Calculated properties

Formula; Space group; Theory; Remark; Highest-frequency Γ mode without LO–TO splitting [cm-1]
Hf₃CN₂; No. 71; PET-MAD-S 1.6 (machine-learned potential); without LO-TO splitting; 598